Calculated properties

[DFT-LDA] willemite-II silicon nitride (space group I4̄3d), neutral missing silicon atom, 28 atoms per supercell: calculated maximum gap around the Fermi energy = 3.216 eV, calculated occupied-unoccupied gap = 0.000 eV; vs expt.: undoped Si3N4 (amorphous): band gap 5.0 eV (approximate value)
[SevenNet-0 (machine-learned potential)] MgZn4O5 (space group C2/m): enthalpy of formation = -1.62 eV/atom
[Stillinger-Weber (force field)] CdSe₃Te₃Zn₅ (space group Cm): atomic volume = 26.4 Å^3/atom
[HSE06@PBE] Cs3HF2 (space group Immm), (001) surface, 12.8 Å film: IP = 3.91 eV
[PBE+D3] BiCu₂Sn(112̄0) surface (space group P6̄m2), thickness t = 8.5 Å (remark: doubtful: it includes the strain energy of another functional's geometry): specific surface energy = 0.98 J/m^2
[PBE+D3(BJ)] rhombohedral AlBiO₃(112̄0) surface (space group R3c), thickness t = 8.1 Å: EA = 2.43 eV
[r2SCAN+D3(BJ)] Hf₄Se₁₀Ti (space group C2/m): length of lattice vector a = 13.90 Å, cell length b = 3.712 Å, lattice parameter c = 14.24 Å, volumetric mass density = 7.016 g/cm3, average distance from each atom to its closest neighbor = 2.626 Å, interaxial angle β in the conventional cell = 91.81 deg
[r2SCAN meta-GGA] Al₃GaN₄ (space group P3m1), substitutional germanium impurity at the gallium site, substitution level 1/4: substitution energy E_sub = 3.19 eV